First-principles data

According to optB86b-vdW, a substitutional In impurity at the Si site (site 9 of 9) in CSi3 in Pm, #6 (1 in 18) (remark: doubtful: it includes the strain energy of another functional's geometry) has a substitutional energy of 0.50 eV.
According to DFT (PBEsol), a substitutional In impurity at the Cd site in zinc-blende CdS (1 in 16) (remark: doubtful) has a substitutional energy of 0.70 eV.
According to r2SCAN meta-GGA, a substitutional Au impurity at the Pt site in orthorhombic PtSi in Pnma, #62 (1 in 16) has a substitutional energy of 2.02 eV.
At the SCAN level, a substitutional S impurity at the Se site (2-fold site) in SrBa3H6N2Se12 in P-6, #174 (1 in 12) (remark: doubtful: it includes the strain energy of another functional's geometry) shows a substitutional energy of -0.27 eV.